Al diffusion along the coincidence interface of Mo(110) with Ta-terminated WC-type TaN(0001), matched at 15:14 surface cells, rotated by 0.4°, TaN strained by 1.4% and -0.7% by DFT (r2SCAN) (remark: this method missed its lab check; an idealized interface) → Al_Mo–V_Mo pair migration barrier along [1̄11] 1.93 eV, Al_Mo–V_Mo pair migration barrier along [11̄2] 1.59 eV